{"compound": "CaSc4B4ON2", "space_group": "P-3m1, no. 164", "system": "spin-orbit: if heavy", "method": "r²SCAN", "phonon-limited resistivity along the most conductive direction at 300 K [micro-ohm cm]": 28.42, "resistivity anisotropy ρ_max/ρ_min": 334.41, "phonon contribution to the resistivity at 77 K from Ziman's formula with the r2SCAN functional and any spin-orbit coupling (SOC) correction [micro-ohm cm]": 1.55, "(1/ρ)(dρ/dT) of the phonon-limited resistivity at 300 K in r2SCAN with any SOC correction [% per K]": 0.499, "Drude relaxation time at 300 K (r2SCAN, with any spin-orbit correction) [fs]": 16.8, "ωp (r2SCAN + SOC correction, if any) [eV]": 2.61}
{"compound": "Bi2MgO6", "space_group": "P42/mnm", "system": "(110) surface", "method": "r²SCAN", "remark": "may be polar", "surface energy [J/m^2]": 1.10}
{"compound": "aluminium", "space_group": "I-43m, no. 217", "system": "NM calculation", "method": "r²SCAN", "bulk modulus [GPa]": 86, "expt.": "Al (Fm-3m): bulk modulus 70 GPa"}
{"compound": "AgAlGe2As4", "space_group": "I-4, no. 82", "method": "HSE", "computed min. direct gap [eV]": 0.60}
{"compound": "TaW2B", "space_group": "I41/amd", "system": "(112) surface", "method": "r²SCAN", "work function Φ [eV]": 4.76}
{"compound": "MgGa2GeN4", "space_group": "Pmn21", "method": "r²SCAN", "net magnetization [Bohr magnetons per atom]": 0.00}
{"compound": "Tl2Hg4AlBr4Cl5", "space_group": "P1", "method": "HSEsol, of the electrons alone, at long wavelengths", "refractive index anisotropy (Δn)": 0.308, "refractive index n": 1.929}
{"compound": "orthorhombic SrCuO2", "method": "derived from displacements and Berry phases for the dielectric response (r2SCAN+U)", "lowest IR-active phonon frequency [cm-1]": 140}
{"compound": "CsNi3ScHf3Te8", "space_group": "P3m1", "system": "temperature: 300", "method": "Boltzmann equation in PET-MAD, on a structure that the potential relaxed and DFT didn't", "MLIP-BTE fraction of phonon thermal conductivity arising from intermode tunneling at 300 K [%]": 9.46, "MLIP-BTE ratio of four-phonon to total scattering for heat-conducting modes at T = 300 K [%]": 5.7, "phonon MFP at 50% of cumulative κL at 300 K from the Boltzmann transport equation with an MLIP [nm]": 24.9, "κL along a at 300 K (MLIP, BTE) [W m⁻¹ K⁻¹]": 1.18, "lattice thermal conductivity κb at 300 K from BTE calculations with an ML potential [W m⁻¹ K⁻¹]": 1.18, "c-axis lattice thermal conductivity at 300 K from the Boltzmann transport equation with a machine-learned potential [W m⁻¹ K⁻¹]": 0.10}
{"compound": "Th3P4-type Nd3S4", "method": "r2SCAN+rVV10", "remark": "4f moments left out", "net magnetization [Bohr magnetons per atom]": 0.00}
{"compound": "Sn4Si2TeSe2S5", "space_group": "P1, no. 1", "method": "r2SCAN+rVV10", "density [g/cm3]": 4.42, "energy relative to the most stable decomposition products [meV atom⁻¹]": 48, "cohesive energy Ec [eV per atom]": 3.87}
{"compound": "NaHf5Al4C8", "space_group": "R-3m, no. 166", "method": "r²SCAN", "E_form [eV per atom]": -0.66}
{"compound": "Na2Ca2N(0001)", "space_group": "R-3m, no. 166", "method": "r2SCAN+rVV10", "surface energy [J/m^2]": 0.42}
{"compound": "Y4PtAu3Sn4", "space_group": "P-43m, no. 215", "method": "GGA-PBEsol", "net magnetization [Bohr magnetons per atom]": 0.00}
{"compound": "Ga2Al4S9", "space_group": "Cmc21, no. 36", "method": "Meep, on r2SCAN with the gap of HSE06", "wire-grid PER at 193 nm [dB]": 33.6, "TM transmittance of the wire-grid polarizer at 193 nm [%]": 17}
{"compound": "CaNd2NS2", "space_group": "P-3m1, no. 164", "method": "r2SCAN, from the optical spectrum", "plasma frequency ωp of the free electrons [eV]": 3.38}
{"compound": "trifluorosulfonium tetrafluoroborate(11-23)", "space_group": "R3, no. 146", "method": "r2SCAN+rVV10", "surface energy [J/m^2]": 0.17}
{"compound": "Ca5Zr2Sb4", "space_group": "P-4m2, no. 115", "method": "r²SCAN", "computed band gap Eg [eV]": 0.00}
{"compound": "Dy2Cu2Ge3", "space_group": "Cmcm, no. 63", "method": "r²SCAN", "E_form [eV per atom]": -0.69}
{"compound": "NiZnGa2", "space_group": "P42/mnm", "method": "r²SCAN", "surface energy weighted by Wulff facet area fractions [J/m^2]": 1.04, "ECS flatness": 1.12, "elongation of the Wulff polyhedron": 1, "sphericity of the equilibrium crystal shape": 0.94, "E_f of a 5 nm nanoparticle [eV per atom]": -0.099}
{"compound": "MnCoGa2", "space_group": "P21/c, no. 14", "method": "r²SCAN", "density [g/cm3]": 7.56, "cohesive energy Ec [eV per atom]": 3.61, "DOS at the Fermi level [per eV per atom]": 0.35}
{"compound": "Rb2CdGeTe4(3 0 1)", "space_group": "I-42m, no. 121", "method": "r2SCAN+rVV10", "surface energy [J/m^2]": 0.38}
{"compound": "MgIr2O6", "space_group": "P321, no. 150", "method": "r²SCAN", "net magnetization [Bohr magnetons per atom]": 0.00}
{"compound": "GaPa3N6", "space_group": "Cmc21", "method": "r2SCANh", "static εr": 33.9}
{"compound": "Ag2Sn2Te3", "space_group": "P21/c, no. 14", "method": "r2SCAN+rVV10", "bulk modulus [GPa]": 35}
{"compound": "Heusler Rh2MnGe", "space_group": "Fm-3m, no. 225", "method": "r²SCAN", "computed band gap Eg [eV]": 0.00}
{"compound": "Ga3OCl5", "space_group": "P-1, no. 2", "method": "the Bethe-Salpeter equation for an X-ray absorption spectrum (on r2SCAN's bands)", "O K-edge XANES first-peak cross section (BSE) [Mb]": 3.10}
{"compound": "GaGe2Si4As", "space_group": "I-4, no. 82", "system": "temperature: 300", "method": "r²SCAN", "highest principal lattice thermal conductivity (LTC) at 300 K from an r2SCAN phonon BTE calculation [W m⁻¹ K⁻¹]": 86.31, "lattice contribution to the thermal conductivity at 300 K (directional average, single isotope per element, r2SCAN + BTE) [W m⁻¹ K⁻¹]": 99.54, "Γ_4ph/Γ_total of heat-carrying phonons at 300 K (r2SCAN, BTE) [%]": 10.4, "phonon mean-free-path at a normalised accumulated thermal conductivity of 0.5 at 300 K (Peierls–Boltzmann equation, r²SCAN) [nm]": 505.6, "aa component of the lattice thermal conductivity tensor at 300 K (BTE with r2SCAN force constants) [W m⁻¹ K⁻¹]": 86.31, "lattice thermal cond. κ_latt ∥ b (T = 300 K, r2SCAN, Boltzmann eq.) [W m⁻¹ K⁻¹]": 86.31}
{"compound": "Sc2HfO5", "space_group": "Cmcm, no. 63", "system": "temperature: 300, mass of: Hf, mass: 45.0", "method": "Boltzmann equation in r2SCAN, with Hf's mass set to 45", "coherence fraction κC/(κP + κC) at 300 K from r2SCAN BTE calculations with one element's mass modified [%]": 3.84, "Γ_4ph/Γ_total of heat-carrying phonons at 300 K (r2SCAN, BTE, mass of one element changed) [%]": 6.7, "mean free path above which phonons carry half of the heat at 300 K (Boltzmann transport equation, r²SCAN, altered mass for one element) [nm]": 63.8, "a-axis lattice thermal conductivity κ_lat at 300 K with mass substitution on one element (r2SCAN, phonon BTE) [W m⁻¹ K⁻¹]": 15.38, "κl,b (300 K, BTE, r2SCAN, mass substitution on one element) [W m⁻¹ K⁻¹]": 13.10, "lattice thermal conductivity along the c axis at 300 K (BTE, r2SCAN, one element's mass modified) [W m⁻¹ K⁻¹]": 17.20}
{"compound": "wurtsalt ZnZrN2", "method": "r²SCAN", "shear modulus μ [GPa]": 89, "Young's modulus (Y) [GPa]": 231}
{"compound": "Na4Li3Se(0 0 1)", "space_group": "P4/nmm, no. 129", "method": "r²SCAN", "surface energy [J/m^2]": 0.20}
{"compound": "RuBe2", "space_group": "P-62m, no. 189", "method": "r²SCAN", "density [g/cm3]": 6.27, "energy relative to the most stable decomposition products [meV atom⁻¹]": 449, "cohesive energy Ec [eV per atom]": 4.61, "DOS at the Fermi level [per eV per atom]": 0.46}